First-principles data

| Compound | Symmetry | Method | Result |
|---|---|---|---|
| RbAlS2 | Ama2 | HSE12+SOC | computed minimum direct band gap 4.671 eV |
| Ba2CPNBr2 | Cm | LDA | mean atomic volume 28 Å3/atom |